Calculated properties

According to r²SCAN+SOC, tetragonal RuIrSi2 (space group P4/mmm) (remark: doubtful: it includes the strain energy of another functional's geometry) has a ΔHf of -0.42 eV atom⁻¹.
According to PBE+D3(BJ), a sheet of HfSTe (space group P63mc) (1 layer) has a ΔHf of -0.99 eV atom⁻¹.
According to LDA, orthorhombic Fe3NiB2 (space group Fmm2) has a ΔHf of -0.37 eV atom⁻¹.
According to PBEsol, zincblende SnGe has a ΔHf of 0.03 eV atom⁻¹.
At the PBEsol level, orthorhombic MgZnSn4O10 (space group Amm2) shows a ΔHf of -1.81 eV atom⁻¹.
At the PET-OMat-S (machine-learned potential) level, MgZnTe2 (space group P3m1) shows a ΔHf of -0.66 eV atom⁻¹.
According to LDA, monoclinic Pb2Si4C5Ge (space group Cm) (remark: doubtful: a reported test of magnetic order or of stability may not show what is said of it) has a ΔHf of 0.57 eV atom⁻¹.
According to TPSS, tetragonal Mg2CdAs2 (space group P-4m2) has a ΔHf of -0.41 eV atom⁻¹.